Simulation summary

- Mg$_{2}$SnGeSb$_{4}$ (#82), wavelength: 850, thickness: 1000, diameter: 20, bias: 1, gap: HSE06, bands: hse06: a photodiode's simulation (drift-diffusion, with HSE06's gap and carriers and r²SCAN's spectrum) photodiode 3 dB bandwidth 42.21 GHz, QE at 850 nm 100 %, bandwidth-efficiency product 42.20 GHz, saturation current density J$_{sat}$ 2802.4 A/cm²